Calculated properties

HISS + one-dimensional multiphonon theory with HSE06 coupling run on InGaZnO4 (P2/m), fluorine in an interstitial position (F(i)), ordered cations, spin moment of 1 μB in the 0 charge state and 0 μB in the -1 charge state (remark: one vibration describes it poorly; from an extrapolated curve; other routes probably dominate; such values missed their lab check badly, and real capture can be far faster) finished: direct nonradiative multiphonon hole capture cross section at T = 300 K, initial charge state -1 = 1.3e-14 cm²
optB88-vdW//rev-vdW-DF2 run on CH3CH2CH2CH3(a) → CH3CH2CH2CH2(a) + H(a) on the Si-terminated (10-12) face of NbSi2 (remark: the same calculation in rev-vdW-DF2 missed its lab check; the surface itself rearranges) finished: transition-state energy relative to the adsorbed reactant = 1.29 eV, apparent activation energy relative to the gas-phase reactant = 0.79 eV
rev-vdW-DF2 run on WSSe/MoSe2 bilayer (AbA BaB stacking, top layer ordered Se-W-S from the interface outward), stacking order: bottom → top, anions: uppercase, in-plane lattices: strained to match (remark: not checked against measurements) finished: electrostatic potential offset between vacuum plateaus (top minus bottom) = -675.6 mV, rigid-layer shear mode frequency = 17.8 cm⁻¹, layer-breathing mode (LBM) frequency for rigid layers = 29.7 cm⁻¹
transition-state theory on HSE06-D3(BJ)//r2SCAN+rVV10 run on amorphous HfO2 with 6.7 OH per nm², reaction O-H* + HfCl4 → O-HfCl3* + HCl at a full inhibitor layer of pyrrole (bound by pyrrole + OH* → C4H4N* + H2O; 3.3 per nm²), 1.19 nm² cell, gas at 10 Pa (remark: not checked against measurements; from a constrained structure, not a true saddle; one patch of a glass that a learned potential made; the true top may be higher; with estimated vibrations) finished: log10 of the rate constant from the adsorbed state in s⁻¹ at 250 °C = 3.0
r2SCAN on HSE06 geometries run on diamond cubic Si (Fd-3m), niobium in an interstitial position (Nb(i)), charge +1, spin 1, about C3v symmetry, nucleus: Si with 4 Si at 2.35 to 2.36 Å, 5.95 Å from the atom with the most spin, mean of 6 alike (remark: sensitive to the k-mesh) finished: site spin magnetisation (Voronoi-cell integration) = 0.009 electrons
transition-state theory on CCSD(T)//PBE0-D3(BJ) run on the gas-phase reaction HfCl3(NEtMe) → HfCl3(NHMe) + C2H4 (remark: not checked against measurements) finished: log10 k_uni (s⁻¹) in the high-pressure limit at 200 °C = -23.2, log10 k_uni (s⁻¹) in the high-pressure limit at 300 °C = -16.8, log10 k_uni (s⁻¹) in the high-pressure limit at 400 °C = -12.3
r2SCAN + a Boltzmann size-effect model run on Cu3Au-type ScIr3, (001) single crystal, transport along [100], fully diffuse surface scattering (p = 0) (remark: not checked against measurements; its bulk resistivity comes from a calculation that missed its lab check) finished: ρ_film (5 nm, 295 K) = 29.1 μΩ·cm, ρ_film (10 nm, 295 K) = 25.1 μΩ·cm, ρ_film (20 nm, 295 K) = 23.1 μΩ·cm
hybrid DFT (HSE06) run on polar Pca2₁ ZrO2 containing Ca on 9.38% of cation sites together with compensating O-site vacancies on 4.69% of O sites, no applied stress, random alloy modelled by one Zr29Ca3O61 SQS, single-domain, axis convention: 1 the longest axis, 3 parallel to P on the fluorite-referenced branch (remark: not checked against measurements; the polar phase is strongly distorted) finished: elastic modulus C44 = 50 GPa, elastic modulus C55 = 43 GPa, elastic modulus C66 = 66 GPa
RPBE//r2SCAN+rVV10 run on Mo(110) with 0.9 F per nm² on its terrace, etch step *MoF2 + *F → MoF3(g) (the Mo is an adatom, and takes F from the terrace), 1.12 nm² cell (remark: not checked against measurements; the open-shell product is less sure) finished: reaction energy including product desorption = 3.27 eV, product desorption energy, starting from its lowest-energy adsorption mode found = 3.03 eV
r2SCAN-D4//ωB97X-D3(BJ) run on dissociative attachment process e + TaF4Cl → F⁻ + TaF3Cl in the gas phase (remark: not checked against measurements) finished: minimum energy thermochemically required for the reaction at 0 K = 2.71 eV
hybrid DFT (HSE06) run on CuAu-ordered GaAlAs2 (P-4m2), C on Ga's site, an ordered alloy (remark: this method missed its lab check) finished: maximum stable charge state = 1 e, lowest thermodynamically stable charge state = -1 e
PBEsol (partly with r2SCAN force constants) + T-matrix and Boltzmann transport run on bixbyite In2O3 (Ia-3), cobalt on the indium site (Co(In)), neutral defect on the S6 indium site (remark: the same calculation in r2SCAN missed its lab check) finished: critical defect concentration for a 10% drop in κL at 300 K = 2e+20 cm⁻³
PBE0-D3(BJ)/SMD//B3LYP-D4 with no outer waters run on the aqueous conversion of [RuF2(OH)3(H2O)]²⁻ (octahedral, doublet) to [RuF2(OH)3]²⁻ (square pyramidal, quartet), balanced by liquid water (remark: not checked against measurements) finished: standard Gibbs free energy change at 25 °C = 23.4 kJ mol⁻¹
r2SCAN + Kubo-Greenwood on PBEsol geometries run on amorphous NiSi2, melt-quenched, atoms at rest (remark: this method missed its lab check on glasses; such Si-rich glasses come out far too low; a learned potential made the glass) finished: residual resistivity = 163 μΩ·cm
DFT (r2SCAN) run on N adatom on fcc Rh(111), one per surface cell, surface cell area 100 Å² finished: mean interatomic distance of bonded Rh–N pairs linking added atoms and substrate = 1.88 Å
RPBE on r2SCAN+rVV10 geometries run on single Ti atom on unsupported single-vacancy (SV) graphene, one C removed and the 3 vacancy-edge atoms exchanged for N (remark: not checked against measurements; leaving the opening costs more) finished: trans-sheet penetration energy barrier measured from the as-landed position = 2.28 eV